First-principles data

We ran rev-vdW-DF2 on Ta(NH2)Cl5(ads) on nitrogen-terminated ε-TaN(10-11) (remark: some starts fell apart, so it may be short-lived) and found that its shortest bond from adsorbate Ta to surface Ta is 3.63 Å, its shortest bond from adsorbate Cl to surface Ta is 2.47 Å, its shortest bond from adsorbate N to surface Ta is 2.31 Å, its longest Ta-Cl bond length within the adsorbate is 2.92 Å, its Ta-N bond length within the adsorbate is 2.10 Å and its N-H bond length within the adsorbate is 1.03 Å.